Computed values

We ran r2SCAN+rVV10 on polar orthorhombic (Pca21) Hf0.5Zr0.5O2 with Y on 6.25% of the cation sites, compensating vacancies on 1.56% of the O sites and uncompensated vacancies on 3.12% of the O sites (stress-free, one quasi-random Hf15Zr15Y2O61 cell) and found that its volume/cation is 33.74 Å3 and its mean polar displacement of the anions from their fluorite sites is 0.276 Å.

When (Mg, Ti)-codoped w-GaN with Mg on 16.7% and Ti on 16.7% of cation sites ((0001) film at -2% biaxial strain, one quasi-random Ga32Mg8Ti8N48 cell) is calculated with r2SCAN+rVV10, the volume/cation is 22.78 Å3, the c/a axial ratio is 1.660, the ū (cell-averaged internal parameter) is 0.3739 and the average in-plane normal stress, (σ1 + σ2)/2, tension positive is -7.6 GPa.

We ran r2SCAN+rVV10 on Pca2_1 ZrO2:(Al,Y) with 3.12% Al and 3.12% Y on the cation sublattice and 1.56% charge-compensating V_O on the O sublattice (stress-free, one quasi-random Zr30AlYO63 cell, uniform polarization reversal with the polar and spacer layers swapping roles) and found that its volume per cation at the transition state is 34.21 Å3 and its calculated VBM–CBM gap (at the transition state) is 4.16 eV.

We ran r2SCAN+rVV10 on (Ca, Ge)-codoped w-AlN with Ca on 16.7% and Ge on 16.7% of cation sites (stress-free, one quasi-random Al32Ca8Ge8N48 cell) and found that its volume/cation is 22.97 Å3, its c/a axial ratio is 1.599 and its ū (cell-averaged internal parameter) is 0.3824.

When polar orthorhombic (Pca21) Hf0.5Zr0.5O2 with N on 6.25% of the anion sites and compensating vacancies on 3.12% of the O sites (stress-free, one quasi-random Hf16Zr16O58N4 cell, uniform polarization reversal with the polar and spacer layers swapping roles) is calculated with r2SCAN+rVV10, the volume per cation at the transition state is 33.71 Å3 and the calculated VBM–CBM gap (at the transition state) is 3.45 eV.

When sphalerite-type AlN with Zn and Zr occupying 25% and 25% of the cation sublattice, respectively (stress-free, one quasi-random Al24Zn12Zr12N48 cell) is calculated with r2SCAN+rVV10, the volume/cation is 23.86 Å3.

When Zr-doped polar orthorhombic (Pca2_1) HfO2 with Zr on 50% of cation sites, the dopants filling adjacent cation planes normal to the polar phase's c axis in turn (stress-free, Hf16Zr16O64 cell) is calculated with r2SCAN+rVV10, the volume/cation is 33.49 Å3 and the mean polar displacement of the anions from their fluorite sites is 0.287 Å.

We ran r2SCAN+rVV10 on t-phase Hf0.5Zr0.5O2 (space group P42/nmc) with 6.25 cation% Si (clamped to the polar phase's (111) plane at +3% biaxial strain, in its own lowest orientation, one quasi-random Hf15Zr15Si2O64 cell) (remark: the tetragonal cell is distorted, and is tetragonal only on average) and found that its volume/cation is 34.09 Å3 and its average in-plane normal stress, (σ1 + σ2)/2, tension positive is 4.5 GPa.

We ran r2SCAN+rVV10 on tetragonal (P42/nmc) HfO2 with Zr on 75% of the cation sites, the dopants occupying adjacent cation planes in turn, normal to the b axis of the polar phase (stress-free, Zr24Hf8O64 cell) and found that its volume/cation is 33.42 Å3.

When ZrO2:Ga (Pca2₁, 6.25% cation-site substitution, 1.56% of O sites vacant for charge balance) ((001) film at -2% biaxial strain, one quasi-random Zr30Ga2O63 cell) is calculated with r2SCAN+rVV10, the volume/cation is 32.81 Å3, the mean polar displacement of the anions from their fluorite sites is 0.254 Å and the average in-plane normal stress, (σ1 + σ2)/2, tension positive is -9.1 GPa.

When erbium-doped wurtzite AlN (41.7% of cation sites) (stress-free, one quasi-random Al28Er20N48 cell) is calculated with r2SCAN+rVV10, the volume/cation is 25.90 Å3, the c/a axial ratio is 1.528 and the ū (cell-averaged internal parameter) is 0.3952.

When P6_3mc GaN ((0001) film at -1% biaxial strain, lowest unconstrained path found for polarization reversal in 48 formula units) is calculated with r2SCAN+rVV10, the volume per cation at the transition state is 22.71 Å3, the c/a ratio at the saddle point is 1.686 and the calculated VBM–CBM gap (at the transition state) is 2.37 eV.

We ran r2SCAN+rVV10 on (Sc,Ta)-codoped HfO2 in the non-polar Pbcn phase, with Sc on 12.5% and Ta on 12.5% of cation sites (stress-free, one quasi-random Hf24Sc4Ta4O64 cell) and found that its volume/cation is 36.03 Å3.

We ran r2SCAN+rVV10 on ZrO2:Ga (Pca2₁, 12.5% cation-site substitution, 3.12% of O sites vacant for charge balance) (stress-free, one quasi-random Zr28Ga4O62 cell, uniform polarization reversal with oxygen crossing the cation planes, through Pbcm) (remark: the polar phase is strongly distorted; includes an atom's hop to another site) and found that its volume per cation at the transition state is 32.82 Å3 and its calculated VBM–CBM gap (at the transition state) is 3.93 eV.

When (Li, Ti)-codoped w-GaN with Li on 4.17% and Ti on 8.33% of cation sites (stress-free, one quasi-random Ga42Ti4Li2N48 cell) is calculated with r2SCAN+rVV10, the volume/cation is 22.76 Å3, the c/a axial ratio is 1.622 and the ū (cell-averaged internal parameter) is 0.3775.

We ran r2SCAN+rVV10 on rock salt AlN with Be on 4.17% of the cation sites and Hf on 4.17% of the cation sites (stress-free, one quasi-random Al44Be2Hf2N48 cell) and found that its volume/cation is 16.78 Å3.

We ran r2SCAN+rVV10 on wurtzite ZnO ((0001) film at -3% biaxial strain, uniform polarization reversal through the layered hexagonal structure) and found that its volume per cation at the transition state is 21.52 Å3, its c/a ratio at the saddle point is 1.623 and its calculated VBM–CBM gap (at the transition state) is 1.37 eV.

When Hf0.5Zr0.5O2:Sc (Pca2₁, 6.25% cation-site substitution, 1.56% of O sites vacant for charge balance) (stress-free, one quasi-random Hf15Zr15Sc2O63 cell, uniform polarization reversal through the tetragonal structure) is calculated with r2SCAN+rVV10, the volume per cation at the transition state is 33.44 Å3 and the calculated VBM–CBM gap (at the transition state) is 4.33 eV.

When (Mg, Ti)-codoped w-AlN with Mg on 8.33% and Ti on 8.33% of cation sites ((0001) film at -3% biaxial strain, one quasi-random Al40Mg4Ti4N48 cell, uniform polarization reversal through the layered hexagonal structure) is calculated with r2SCAN+rVV10, the volume per cation at the transition state is 18.51 Å3, the c/a ratio at the saddle point is 1.503 and the calculated VBM–CBM gap (at the transition state) is 1.50 eV.

When (Be, Sn)-codoped w-AlN with Be on 4.17% and Sn on 4.17% of cation sites (stress-free, one quasi-random Al44Be2Sn2N48 cell) is calculated with r2SCAN+rVV10, the volume/cation is 20.87 Å3, the c/a axial ratio is 1.603 and the ū (cell-averaged internal parameter) is 0.3813.

We ran r2SCAN+rVV10 on Hf0.5Zr0.5O2 in the tetragonal P42/nmc structure with Ca replacing 3.12% of the cations, charge-balanced by vacancies on 1.56% of the O sites (clamped to the polar phase's (111) plane at -3% biaxial strain, in its own lowest orientation, one quasi-random Zr16Hf15CaO63 cell) (remark: the tetragonal cell is distorted, and is tetragonal only on average) and found that its volume/cation is 34.21 Å3 and its average in-plane normal stress, (σ1 + σ2)/2, tension positive is -0.4 GPa.

We ran r2SCAN+rVV10 on cation-deficient wurtzite ZnO with 4.17% of cation sites vacant to compensate Ti on 4.17% of cation sites (stress-free, one quasi-random Zn44Ti2O48 cell) and found that its volume/cation is 23.44 Å3, its c/a axial ratio is 1.604 and its ū (cell-averaged internal parameter) is 0.3819.

When indium-doped wurtzite GaN (16.7% of cation sites) ((0001) film at +1% biaxial strain, one quasi-random Ga40In8N48 cell) is calculated with r2SCAN+rVV10, the volume/cation is 24.20 Å3, the c/a axial ratio is 1.600, the ū (cell-averaged internal parameter) is 0.3800 and the average in-plane normal stress, (σ1 + σ2)/2, tension positive is 3.9 GPa.

When zinc blende GaN with Zn on 12.5% of the cation sites and Mo on 4.17% of the cation sites (stress-free, one quasi-random Ga40Zn6Mo2N48 cell) is calculated with r2SCAN+rVV10, the volume/cation is 23.03 Å3.